When orthorhombic W2BeB in Amm2, #38 is calculated with PBE, the density is 14.71 g/cm³, the energy above competing phases is -63 meV/atom, the cohesive energy is 7.06 eV/atom and the states at Fermi level is 0.41 per eV per atom.